PBEsol on r2SCAN+rVV10 geometries run on short-circuited Pt(111)/wurtzite Al0.67Sc0.33N(0001)/Pt(111) capacitor, 8 cation planes thick, ordered alloy with zigzag chains of the rarer cation, fcc Pt strained to fit the film, abrupt single-domain model, polarized from bottom to top, with one added H atom in the layer of cation plane 6 from the bottom, one per 55 Å², neutral cell (remark: not checked against measurements) finished: hydrogen insertion energy referenced to H2 at 0 K, uncorrected = 0.29 eV
PBEsol with a finer k-mesh on r2SCAN+rVV10 geometries run on shorted FeCAP made of (001)-oriented Pca21 Hf0.5Zr0.5O2 and (111)-oriented, titanium-terminated TiN electrodes, 8 cation planes thick, ordered alloy, rock-salt TiN strained to fit the film, abrupt single-domain model, polarization counted from cubic fluorite, polarized from bottom to top, with one added H atom in the bottom electrode, one per 79 Å², neutral cell (remark: not checked against measurements; the film became distorted at an interface) finished: hydrogen insertion energy referenced to H2 at 0 K, uncorrected = 1.86 eV
r2SCAN+rVV10 run on short-circuited TiN(111)/wz-Al0.67Sc0.33N(0001)/TiN(111) heterostructure with each electrode terminated by its Ti plane, 8 cation planes thick, ordered alloy with zigzag chains of the rarer cation, rock-salt TiN strained to fit the film, abrupt single-domain model, polarized from bottom to top, with one added H atom in the layer of cation plane 4 from the bottom, one per 55 Å², neutral cell (remark: not checked against measurements; the electrode is strained by up to 5.6%) finished: hydrogen insertion energy referenced to H2 at 0 K, uncorrected = 1.40 eV, electrons transferred from defect to bottom-electrode atoms (Bader) = 0.21, number of electrons accepted from the defect by the atoms of the top electrode itself, from Bader charge analysis = -0.02, Bader charge of the added H = 0.34 e